Calculated properties

Calculations on an extra Rh atom in amorphous SiOₓ with x = 1.5 (charge 0, mean over cells) with DFT (r2SCAN) (remark: not checked against measurements; the glass is a bond-switching model) yield a barrier to migrate 10 Å from its lowest site of 2.22 eV.

Calculations on an O atom (bonded to 3 Ga; 3.83 Å from the defect) at interstitial H (charge -1; as a hydroxyl; nearest metals Zn at 2.4 Å, Ga at 2.5 Å, In at 2.6 Å, Zn at 2.7 Å and Zn at 2.7 Å) in non-crystalline In–Ga–Zn oxide with [In]:[Ga]:[Zn] = 1:4:1 with DFT (r2SCAN) (remark: such values missed their lab check; a learned potential made the glass; it may ionize in a larger cell; metals trap two of the electrons, and in HSE06 such forms are almost never as stable as charge +1) yield a quadrupole coupling C_Q of ¹⁷O of 3.79 MHz and a field-gradient asymmetry η of 0.37.

With DFT-PBEsol, we obtain for hexagonal Co (space group P6₃/mmc, No. 194) (in tension along [10-10], other stresses relaxed) a true tensile stress (at 1% tensile strain) of 3.08 GPa, a true tensile stress (at 2.5% tensile strain) of 7.40 GPa, a true tensile stress (at 5% tensile strain) of 13.9 GPa, a true tensile stress (at 7.5% tensile strain) of 19.3 GPa and a true tensile stress (at 10% tensile strain) of 23.7 GPa.

Calculations on an unsupported (0001) film with a thickness of 2.23 nm, made of hexagonal Re (space group P6₃/mmc, No. 194) (10 atomic layers) with DFT (r2SCAN) (remark: this method missed its lab check on elements' work functions) yield a work function of 4.92 eV.

With r2SCAN on HSE06 geometries, we obtain for substitutional O on the P site paired with the In vacancy in InP (charge -1, spin 1/2, about Cs symmetry, nucleus: P with 3 In at 2.51 to 2.53 Å, 3.98 Å from the atom with the most spin, mean of 2 alike) a net spin on the atom (in its Voronoi cell) of 0.032 electrons.

Calculations on Ga diffusion via vacancies in hexagonal Zr (space group P6₃/mmc, No. 194) (on Zr's site, paired with a vacancy of Zr) with DFT (r2SCAN) (remark: this method missed its lab check on differences between solutes) yield an activation energy of diffusion with equilibrium vacancies of 3.19 eV and an activation energy of diffusion at a fixed vacancy concentration of 0.90 eV.

With RPBE on rescaled r2SCAN geometries, we obtain for an excess bromine atom in a-Ta₂N (in one cell, at the most stable site, with nearby atoms Ta 2.61, Ta 2.63, Ta 2.71, Ta 2.75, Ta 2.76, N 2.89 Å away, without zero-point energy) (remark: not checked against measurements; a cell of the glass isn't fully settled; a most stable site has a host atom moved to another place, and a lower one may have been missed; a learned potential made the glass) a solution energy at the most stable site (per atom, from Br2 gas) of 0.60 eV.

With PBEsol on HSE06 geometries, we obtain for substitutional Cl on the O site paired with substitutional Mg on the Zr site in monoclinic ZrO₂ (charge 0, spin 1/2, on the O site with 3 Zr at a mean 2.09 Å, about C1 symmetry, nucleus: Cl with 1 Mg at 2.34 Å, 3 Zr at 2.49 to 3.26 Å and 1 O at 2.50 Å, part of the defect, 2.5 Å from the atom with the most spin) (remark: this charge is never the stable one; the isotropic part lacks core polarization; in a test radical the isotropic part was over 25% off the all-electron value) an isotropic ³⁵Cl hyperfine coupling a of 35.3 MHz and an axial ³⁵Cl hyperfine coupling b (A∥ = a + 2b) of 24.5 MHz.

Calculations on arsenic-doped ZnTe (F-43m) with a dopant concentration of 5.6×10²⁰ atoms/cm³ (3.12% of the tellurium replaced) (periodic array of neutral dopants, at the undoped r2SCAN+rVV10 lattice, no spin-orbit coupling) with LAK on r2SCAN geometries (remark: the same calculation in HSE06 missed its lab check) yield a rise of the absorption edge of 0.224 eV, an optical effective mass of the holes of 0.536 m_e and a unscreened plasma energy of 1.20 eV.

With DFT (r2SCAN), we obtain for a Ga atom (neighbours O at 1.88, 1.90, 1.94, 1.96 and 2.05 Å; nearest metal Ga at 2.92 Å) in amorphous Ga-Zn-O with Ga:Zn = 5:1 (defect-free, quenched sample 7) (remark: not checked against measurements; a learned potential made the glass) an initial-state Ga 1s binding-energy shift (relative to its element's mean in the defect-free film) of 0.06 eV.

Calculations on a surface N atom (bonded to 3 Al, and to C of the adsorbate; level with the adsorbate-free surface's top heavy atom; one of 2 alike) beside reacted hexafluoroacetylacetone (enol) (split into C5H2F5O2 (on Al and N) and F (on Al)) on pristine AlN (101̄0) facet (coverage 1.08 per nm²) with PBEsol ΔSCF on r2SCAN+rVV10 geometries (remark: its lab check passed, but had no case like this; other products may be lower) yield a core-level N 1s binding energy (from the vacuum level of the adsorbate-free surface, calibrated to one measured line) of 402.76 eV and a core-level N 1s binding-energy shift (relative to the substrate's own line) of 1.41 eV.

Calculations on the band of the bend of CH bonded to two C and Mo (mixed with the C-C stretch of CH bonded to two C and Mo; bend of CH bonded to two C and two Mo; the higher in wavenumber of 2 such; one mode per cell) at the reacting site before the step C5H5* → C5H4* + H* (earlier: Cp is adsorbed alone) on clean (110) surface of molybdenum (1.1 nm² cell) with r2SCAN+rVV10 yield a share of the named motion in the band of 48 %.

Calculations on an In atom (neighbours O at 2.07, 2.16, 2.19, 2.25 and 2.32 Å; nearest metal Ga at 2.97 Å; 2.25 Å from the defect) at an O vacancy holding one H (charge 0; as H on metal; the missing O was bonded to 2 In and 2 Zn; nearest metals In at 1.9 Å, Zn at 2.2 Å, In at 2.3 Å, Zn at 2.3 Å and In at 3.3 Å) in amorphous In-Ga-Zn oxide (In:Ga:Zn = 4:2:3) with DFT (r2SCAN) (remark: not checked against measurements; a learned potential made the glass; this method's Ga and In couplings were 30 to 70% too small in two measured radicals; the isotropic part lacks core polarization; this form is never the stable one in HSE06) yield an isotropic ¹¹⁵In hyperfine coupling of 1034 MHz, a principal ¹¹⁵In hyperfine value (smallest in size) of 996 MHz, a principal ¹¹⁵In hyperfine value (middle in size) of 997 MHz and a principal ¹¹⁵In hyperfine value (largest in size) of 1109 MHz.

With PBE0-D3(BJ)//ωB97X-D3(BJ), we obtain for the abstraction SiH₂I₂(g) + CF₃(g) → SiHI₂(g) + CHF₃(g) (remark: the same calculation in ωB97M-V missed its lab check on activation energies) an activation enthalpy at 298 K (from separated reactants, doublet path) of 0.0 kJ/mol.

With rev-vdW-DF2, we obtain for an ordered monolayer of the phosphonic acid C18H39O3P (R-PO(OH)2 → RPO3* + H2, R = octadecyl) on (0001) face of bare ruthenium (3.17 molecules per nm², 1 per cell) (remark: not checked against measurements) a reaction energy per molecule (from the uncoated surface and the gas, negative if favourable) of -3.25 eV, a reaction energy per area (from the uncoated surface and the gas, negative if favourable) of -10.3 eV/nm² and a work function of the uncoated surface of 5.38 eV.

Calculations on a Si vacancy with added 3 H near the interface of HfSiO4 on Si(001) (3.1 Å into the Si from interface 1, the upper (001) face of Si against HfSiO4) with hybrid DFT (HSE06) (remark: one site in one model; includes a wider rearrangement of the stack; the defect moves or rebonds away from this site; not checked against measurements) yield a binding energy (positive if bound) relative to 3 separate atoms of interstitial H 7.9 Å into the Si (Fermi level at the VBM of Si) of 3.53 eV, a binding energy (positive if bound) relative to 3 separate atoms of interstitial H 7.9 Å into the Si (Fermi level at mid-gap of Si) of 4.96 eV and a binding energy (positive if bound) relative to 3 separate atoms of interstitial H 7.9 Å into the Si (Fermi level at the CBM of Si) of 4.73 eV.

Calculations on the band of the O-H stretch of weakly hydrogen-bonded OH bonded to In and Zn (one mode per cell) at the reacting site after the step O-H* + O-SiH2(NEt2)* → (O)2SiH2* + HNEt2 (earlier: SiH2(NEt2)2 binds at O-H and loses NEt2 as HNEt2) on a-InGaZnO₄ with 6.9 surface OH sites per nm² (1.2 nm² cell) with DFT-PBEsol (remark: one small patch, and a learned potential made the glass; the product may have lower forms) yield a mean length of the stretching bonds of 0.983 Å.

Calculations on an In atom (in C2H6In; bonded to 2 C, and to 2 O of the surface) of the adsorbed product of the step O-H* + InMe3 → O-InMe2* + CH4 on GaN(0001), with OH on three in four of the top Ga atoms and H2O on the rest (coverage 0.95 per nm²) with r2SCAN ΔSCF on r2SCAN+rVV10 geometries (remark: its lab check passed, but had no case like this; the slab has an unscreened polarization field; the surface is metastable, as it has a lower form; the slab's own field lowers the top's lines by roughly 0.2 eV against the substrate's; its calibration, in a metal, may not carry over; the product may have lower forms) yield a core-level In 3d5/2 binding energy (from the vacuum level of the adsorbate-free surface, calibrated to one measured line) of 449.58 eV.

Calculations on a surface Hf atom (bonded to 3 O and 3 F, and to O of the adsorbate; 2.7 Å below the adsorbate-free surface's top heavy atom) beside intact adsorbed MoO2Cl2 on amorphous HfO2 with 6.7 F per nm² (coverage 0.84 per nm²) with PBEsol ΔSCF on r2SCAN+rVV10 geometries (remark: its lab check passed, but had no case like this; one small patch, and a learned potential made the glass; the surface is metastable, as it has a lower form; at best metastable, as a reacted form is lower; less sure for a transition metal in a compound) yield a core-level Hf 4f7/2 binding-energy shift (relative to the substrate's own line) of 0.66 eV.

With DFT (r2SCAN), we obtain for an O vacancy with one H inside, in amorphous InWO (cation ratio In:W = 5:1) (charge +1, with H bonded to W at 1.84 Å, W at 1.90 Å, and 2.24 Å from the nearest O) (remark: a learned potential made the glass; this method's wavenumbers just missed their lab check) a highest harmonic wavenumber of H of 1906 cm-1 and a Bader charge of H of -0.48 e.

With r2SCAN+rVV10, we obtain for the reaction Ni* + PMe3(g) → Ni(PMe3)* at a top Ni atom (originally bonded to 5 F) on NiF₂ surface with (110) orientation (1.20 nm² cell) (remark: not checked against measurements) a reaction energy of the ligand's uptake of -2.27 eV.

Calculations on a substitutional Ga atom in diamond (C) (charge +1, spin 1, about C3v symmetry, nucleus: C with 3 C at 1.49 to 1.51 Å and 1 Ga at 1.82 Å, with the most spin, mean of 3 alike) with hybrid DFT (HSE06) (remark: probably depends on the cell's size) yield a principal ¹³C hyperfine value (smallest in size) of -0.07 MHz, a principal ¹³C hyperfine value (middle in size) of -1.75 MHz, a principal ¹³C hyperfine value (largest in size) of 43.9 MHz and a core-polarization part of the isotropic ¹³C hyperfine coupling of -18.2 MHz.

Calculations on the recoil ejection of Si from the surface of fluorine-terminated silicon (111) surface with one F on each topmost atom (kick along the outward normal to the Si atom, which has 4 Si-Si bonds to the surface and lies 2.36 Å below the highest atom, 1.15 nm² cell at 0 K, one trajectory after a recoil of 13.01 eV) with r2SCAN molecular dynamics yield a force pulling the Si back (at 54.51 fs) of 2.06 eV/Å, a force pulling the Si back (at 66.34 fs) of 1.75 eV/Å, a force pulling the Si back (at 84.5 fs) of 1.37 eV/Å and a force pulling the Si back (at 110.65 fs) of 0.63 eV/Å.

With HSE06 on r2SCAN geometries, we obtain for interstitial hydrogen at the 30° Shockley partial with an tellurium core in cubic CdTe (space group F4̄3m, No. 216) (Burgers vector 1/6⟨112⟩, line along ⟨110⟩, glide plane (111), lowest core structure found, one defect per 18.5 Å of line) (remark: not checked against measurements) a most stable charge state (at the core, Fermi level 57% of the way up the gap) of 1 e, a most stable charge state (in the bulk, Fermi level 57% of the way up the gap) of 1 e and a transition level above the bulk valence band (+1/-1, in the bulk) of 1.34 eV.

With binary-encounter-Bethe (BEB) theory on G0W0 levels//ωB97X-D3(BJ), we obtain for gaseous BMe(NEt2) (name: (diethylamido)(methyl)boron) (remark: not checked against measurements) an electron-impact ionization rate coefficient (Maxwellian electrons, kT = 2 eV) of 7.5e-16 m³/s, an electron-impact ionization rate coefficient (Maxwellian electrons, kT = 3 eV) of 4.7e-15 m³/s, an electron-impact ionization rate coefficient (Maxwellian electrons, kT = 5 eV) of 2.7e-14 m³/s and an electron-impact ionization rate coefficient (Maxwellian electrons, kT = 10 eV) of 1.4e-13 m³/s.

With DFT (r2SCAN), we obtain for one S atom captured by the Si monovacancy in orthorhombic TiSi (space group Pnma, No. 62) (S next to 7 Ti and 2 Si, including the vacancy's formation, S taken from H2S with release of H2, removed Si referred to the pure element) (remark: not checked against measurements) a solution energy (without zero-point energy) of 0.54 eV and a solution energy (with zero-point energy) of 0.45 eV.

With LC-ωPBE-D3(BJ)/SMD//B3LYP-D4, we obtain for the aqueous cleavage of the Si-O bond of SiF-O at a bridgehead of the cage Si(OSiH2O)3SiH (a cluster model of SiO2) by HF with H3O⁺ (3 further explicit waters, etchant at 1 mol/L, its parts already together, associative path) (remark: this method missed its lab check) a Gibbs energy of the reactant complex relative to the separated reactants (25 °C) of 35.8 kJ/mol, a Gibbs energy of the first transition state relative to the separated reactants (Si-F forms and H transfer, 25 °C) of 70.3 kJ/mol, a Gibbs energy of the first intermediate relative to the separated reactants (adduct, 25 °C) of 59.1 kJ/mol, a Gibbs energy of the second intermediate relative to the separated reactants (adduct, 25 °C) of 52.7 kJ/mol and a Gibbs energy of the product complex relative to the separated reactants (25 °C) of 15.5 kJ/mol.

Calculations on Rh migration by the interstitial mechanism in Ti (space group P63/mmc) with optB86b-vdW on r2SCAN geometries (remark: the same calculation in r2SCAN missed its lab check) yield an energy of the highest saddle above the substitutional guest of 1.78 eV.

Calculations on substitutional Si on the Al site paired with substitutional Si on the Al site in θ-Al₂O₃ (charge +1, spin 1/2, on the Al site with 4 O at a mean 1.77 Å and the Al site with 4 O at a mean 1.77 Å, about Cs symmetry, nucleus: Al with 6 O at 1.86 to 2.06 Å, 3.43 Å from the atom with the most spin, mean of 2 alike) with hybrid DFT (HSE06) (remark: this charge is never the stable one; the isotropic part lacks core polarization) yield a principal ²⁷Al hyperfine value (smallest in size) of 18.1 MHz, a principal ²⁷Al hyperfine value (middle in size) of 18.2 MHz and a principal ²⁷Al hyperfine value (largest in size) of 22.1 MHz.

Calculations on substitutional As on the Si site paired with substitutional Mg on the Si site in 4H-SiC (4H polytype, charge 0, spin 1/2, on the quasi-cubic site of Si and the quasi-cubic site of Si, about C1 symmetry, nucleus: Si with 4 C at 1.87 to 1.89 Å, 1.87 Å from the atom with the most spin) with r2SCAN on HSE06 geometries yield a net spin on the atom (in its Voronoi cell) of 0.003 electrons.

Calculations on a C atom (bonded to O and Co, and to Rh of the surface; one of 3 alike) of intact adsorbed Co(CO)3(NO) on clean (111) surface of rhodium (coverage 1.01 per nm²) with r2SCAN ΔSCF on r2SCAN+rVV10 geometries (remark: its lab check passed, but had no case like this; at best metastable, as a reacted form is lower) yield a core-level C 1s binding energy (from the Fermi level, calibrated to one measured line) of 285.79 eV.

Calculations on the gas-phase conversion of TiCl₄ to Ti(CH₃S)Cl₃ via protonolysis by CH₃SH with release of HCl with ωB97X-D3(BJ) yield a Ti-Cl distance (reacting bond in the first reactant) of 2.16 Å, a Ti-Cl Mayer bond order (reacting bond in the first reactant) of 1.20, a Hirshfeld charge on the Ti in the first reactant of 0.42 e, a H-S distance (reacting bond in the second reactant) of 1.34 Å and a H-S Mayer bond order (reacting bond in the second reactant) of 0.98.